Calculated properties

Crystal; Space group; System; Method; Remark; Result
bare Ru(0001); -; adsorbed product of the step SiCl4 → SiCl3* + Cl*, coverage 0.99 per nm²; r2SCAN on r2SCAN+rVV10 geometries; the product may have lower forms; work function with the adsorbate 5.03 eV
an extra S atom in amorphous TaN; -; in one cell, at the most stable site, with nearby atoms Ta 2.45, Ta 2.50, Ta 2.55, Ta 2.61, N 2.67, Ta 2.69, N 2.73, Ta 3.06 Å away, without zero-point energy; PBEsol on rescaled r2SCAN geometries; "not checked against measurements; a most stable site has a host atom moved to another place, and a lower one may have been missed; a learned potential made the glass"; solution energy at the most stable site (per atom, from triplet S2 gas) -2.15 eV
a free-standing (100) film of 6 cation layers cut from body-centred tetragonal (P42/mnm) ZnO; -; indexed on a 5.5 × 5.5 × 3.3 Å cell, 2×1 cell, with 2 H2O taken up on each face per 36 Å² cell; r2SCAN+rVV10; not checked against measurements; "mean bond length of O bound to 3 cations (at the surface) 1.92 Å; mean Bader charge of O bound to 3 cations (at the surface) -1.25 e; mean bond length of O bound to 4 cations (at the surface) 1.98 Å; mean Bader charge of O bound to 4 cations (at the surface) -1.27 e; mean bond length of OH bound to 1 cation (at the surface) 1.95 Å; mean Bader charge of OH bound to 1 cation (at the surface) -0.69 e"
the third intermediate in the aqueous oxidation of the In-P bond of In(OH)2(H2O)-PH2 (a cluster model of InP) by H2O2; -; "2 further explicit waters, etchant at 1 mol/L, multistep oxidation; at this point: with the bond whole and a new group other than water on the metal after the oxidant has split"; B3LYP-D4/C-PCM; -; In-P distance (bond to the leaving group) 2.554 Å
the reaction SiF3N(CH3)2* → SiF2N(CH3)2* + F* on Ni/Si-terminated NiSi(010) (axes b < a < c); -; -; r2SCAN+rVV10//rev-vdW-DF2; not checked against measurements; reaction energy (each species adsorbed separately) -1.24 eV
bare Mo(110); -; "band of the symmetric stretch of H bonded to Mo and Si (mixed with the antisymmetric stretch of H bonded to Mo and Si; 2 modes per cell) at the reacting site after the step SiH4 → SiH3* + H*, 1.1 nm² cell"; r2SCAN+rVV10; "such values missed their lab check in r2SCAN+rVV10; the product may have lower forms"; "harmonic wavenumber of the band's lowest mode 1509 cm-1; harmonic wavenumber of the band's highest mode 1515 cm-1"
cyclo[CH(O)CH₂CH₂CHCHCH₂CH₂CH]* → cod* + O* on Ir(100); -; cod: 1,5-cyclooctadiene; rev-vdW-DF2; -; "O-C distance in the transition state (breaking bond) 2.08 Å; magnitude of the transition state's imaginary frequency (rigid slab) 318 cm-1; net Bader charge on the adsorbate in the transition state -0.68 e; zero-point correction to the forward barrier -0.07 eV"
reaction Rh(EtCp)(cod)* → Rh(cyclo[C(CHCH3)CHCHCHCH])(cod)* + H* on Rh(100); -; cod: 1,5-cyclooctadiene; rev-vdW-DF2; "this method puts whole depositions too far uphill; an adsorbed state has a lower form, perhaps behind a barrier; an adsorbate's ring lies on the surface, and has nearly left its metal"; reaction energy (each species adsorbed separately) -2.05 eV
bare Pt(111); -; ordered monolayer of the phosphonic acid C12H27O3P (R-PO(OH)2 → RPO3* + H2, R = dodecyl), 4.28 molecules per nm², 2 per cell; rev-vdW-DF2; "this kind of calculation missed its lab check; such changes were mostly too negative"; change in work function on coating -1.56 eV
amorphous Ga-Zn mixed oxide with a molar Ga-to-Zn ratio of 1:1; -; "O atom (neighbours Zn at 1.91 Å (which has 4 O), Zn at 1.95 Å (3 O), Zn at 2.04 Å (4 O), Zn at 2.07 Å (4 O); 2.75 Å from the defect) at an O vacancy with one H 2.2 Å away (charge -1; as H on metal; the missing O was bonded to 2 Ga and 2 Zn; the metals nearest to the vacant site are Ga at 1.4 Å, Ga at 1.6 Å, Zn at 2.1 Å, Zn at 2.6 Å and Zn at 2.7 Å)"; LAK ΔSCF on r2SCAN geometries; "not checked against measurements; a learned potential made the glass; metals trap two of the electrons; without the cell's charged background, about 0.2 eV higher per unit of positive charge"; core-level O 1s binding-energy shift (relative to its element's mean in the defect-free film) -0.77 eV
pristine AlN(112̄0); -; "reaction Zn(C2H5)2(g) → ZnC2H5* + C2H5* (dissociative adsorption; ZnC2H5 goes to the N atom and C2H5 to the Al atom) at two bonded surface atoms (bare Al and bare N), computational cell spanning 1.07 nm^2"; HSE06-D3(BJ)//r2SCAN+rVV10; "its k-points omit Γ, so the gap may be too wide; the path is probably at a poor site"; calculated gap of the thin slab with its surface states (with the products adsorbed) 3.88 eV
[As(C₄H₂O₆)(OH)₃]²⁻ anion in water; -; "octahedral, singlet, ligand bound by 2 alcohol O and 1 carboxyl O; ligand, in any protonation state: L-tartrate"; ωB97M-V/SMD//B3LYP-D4 with 12 explicit outer waters; -; total intrinsic atomic orbital charge on the outer waters -0.49 e
fluorinated (1̄11) surface of monoclinic HfO₂ with 18.3 F atoms per nm²; -; "surface Hf atom (bonded to 4 F and O, and to N of the adsorbate; 0.1 Å above the adsorbate-free surface's top heavy atom) beside intact adsorbed Hf(NEtMe)4, surface coverage 0.76 nm⁻²"; HSE06 ΔSCF on r2SCAN+rVV10 geometries; "its lab check passed, but had no case like this; the surface is metastable, as it has a lower form; a bond of the surface opens; less sure, as electrons probably drifted into a level that the hole pulls down; less sure for a transition metal in a compound"; core-level Hf 4f7/2 binding-energy shift (relative to the substrate's own line) 0.46 eV
bixbyite In2O3; Ia-3; Ga on In's site next to N on O's site, charge 0, spin 1/2, on the In site with 6 O at a mean 2.19 Å, about C1 symmetry, nucleus: Ga with 4 O at 1.97 to 2.25 Å and 1 N at 2.00 Å, part of the defect, 2.0 Å from the atom with the most spin; r2SCAN on HSE06 geometries; "the isotropic part lacks core polarization; in a test radical the isotropic part was over 25% off the all-electron value"; "isotropic ⁶⁹Ga hyperfine coupling a -118 MHz; axial ⁶⁹Ga hyperfine coupling b (A∥ = a + 2b) -1.64 MHz"
SiH3N(CH3)2 adsorbed on Si-terminated MnP-type RhSi(011) (axes b < a < c) precovered with 7.6 Cl per nm²; -; 1.58 nm² cell; rev-vdW-DF2; "this method missed its lab check on clean surfaces; the layer rearranges into a higher form than its reference, and a lower one may exist; an adsorbed state may be short-lived; it may split as it lands"; change in adsorption energy from the clean surface (positive if weaker) 0.78 eV
unpassivated GaP(110) surface; -; "etch step (*P)2(*PBr)GaBr → the surface without it + GaBr(g) (GaBr leaving; once the site has reacted with 1 Br2), in-plane supercell area: 1.25 nm2"; rev-vdW-DF2//r2SCAN+rVV10; "not checked against measurements; a spin crossing wasn't calculated; it's only for a move to another site; the saddle may be that of another motion"; overall barrier (largest rise from any state to a later one, desorption included) 2.51 eV